First-principles data

compound & space group & case & functional & result \\
\hline
PbVO$_{3}$ & P4mm, tetragonal & - & rev-vdW-DF2 & largest spin moment on one atom 0.890 μB \\
MnSiN$_{2}$ & Pna2$_{1}$, orthorhombic & - & GGA-PBEsol & largest spin moment on one atom 3.469 μB \\
PbFe$_{2}$TiO$_{6}$ & R3, rhombohedral & -0.5% biaxial strain in the (0001) plane & GGA-PBEsol & largest spin moment on one atom 3.625 μB; energy relative to the unstrained cell 0.643 meV/atom; mean in-plane stress, positive in tension -1.466 GPa \\
Na$_{2}$FeO$_{3}$ & Cmc2$_{1}$, orthorhombic & +1% biaxial strain in the (001) plane & PW91 & largest spin moment on one atom 2.654 μB \\